crystal & symmetry & system & theory & remark & result \\
\hline
In3Al2AsN2P2 & Cm & - & HSE06 & - & mixing energy relative to In3Al2N3P2 and In3Al2As3P2 in the Cm structure 72.09 meV/atom \\
monoclinic Cd3AsClI2 & Pm & - & HSE12s & without LO-TO splitting & highest phonon wavenumber at q = 0 (without LO–TO splitting) 239 cm-1 \\
trigonal Ca2CdZn3Te6 & P3m1 & - & r2SCAN & - & calculated density 4.675 g/cm³; average distance from each atom to its closest neighbor 2.764 Å; length of lattice vector a 4.514 Å; unit-cell edge length c 23.24 Å; ⟨dNN⟩ (Ca site, 4-fold coordination) 2.996 Å \\
tetragonal MgZnTe2 & P-4m2 & +0.5% biaxial strain in the (100) plane & LDA & - & volume 30 Å3/atom \\